Simulation summary

According to DFT-r2SCAN, Ru self-diffusion along the (10-13)[1-210] symmetric tilt grain boundary in hcp Ru (remark: this method missed its lab check) has a diffusion barrier of the Ru vacancy along [1-210] of 0.94 eV, a diffusion barrier of the Ru vacancy along [30-3-2] of 2.63 eV, an energy barrier for migration of ruthenium self-interstitials parallel to [1-210] of 0.78 eV and an energy barrier for migration of ruthenium self-interstitials parallel to [30-3-2] of 3.29 eV.